First-principles data

| crystal | system | method | restoring force on H at 2.26 fs [eV/Å] | restoring force on H at 5.29 fs [eV/Å] | restoring force on H at 9.86 fs [eV/Å] | restoring force on H at 16.39 fs [eV/Å] |
|---|---|---|---|---|---|---|
| Si0.5Ge0.5(100)-(2×1), with one H on each dimer atom, then modified (added HCl: 1.6 per nm²) | recoil ejection of H from the surface, kick along the outward normal to the H atom, which has 1 H-Ge bond to the surface and lies 0.49 Å below the highest atom, 1.22 nm² cell at 0 K, one trajectory after a recoil of 3.315 eV | r²SCAN molecular dynamics | 2.70 | 2.19 | 0.68 | 0.27 |